Calculated properties

crystal	case	functional	remark	lowest segregation energy, referenced to a substitutional site in bulk Al3Sc (negative values favour segregation) [eV]
Cu substituting for Al at the coincidence interface of Al3Sc(111) with N-terminated WC-type TaN(0001)	one solute atom per 0.87 nm², matched at 1:4 surface cells, rotated by 0°, TaN strained by -1.6% and -1.6%	DFT (r2SCAN)	not checked against measurements; an idealized interface, with no sites tried inside the TaN	0.08